formula & functional & remark & base-10 logarithm of the per-site forward rate constant in s⁻¹ at 200 °C and unit coverages & base-10 logarithm of the per-site forward rate constant in s⁻¹ at 300 °C and unit coverages & base-10 logarithm of the per-site forward rate constant in s⁻¹ at 400 °C and unit coverages & log10 of the reverse rate constant in s⁻¹ at 300 °C, per site at unit coverages \\
\hline
elementary step CH$_{3}$NC* + O* → CH$_{2}$NC* + OH* on Ru(0001) & harmonic transition-state theory on optB88-vdW//rev-vdW-DF2 & the same calculation in rev-vdW-DF2 missed its lab check on barriers & -1.2 & 1.1 & 2.8 & 7.6 \\
surface reaction Al(CH$_{3}$)$_{3}$Br(ads) + MoO$_{2}$Br(ads) → Al(CH$_{3}$)$_{2}$Br(ads) + MoO$_{2}$(CH$_{3}$)Br(ads) on Mo(111) & harmonic transition-state theory on r²SCAN+rVV10//rev-vdW-DF2 & the same calculation in rev-vdW-DF2 missed its lab check on barriers; close to its periodic image, so may depend on the cell's size; only an estimate, as no saddle converged; further bonds break past the saddle & 12.1 & 12.1 & 12.1 & -1.6 \\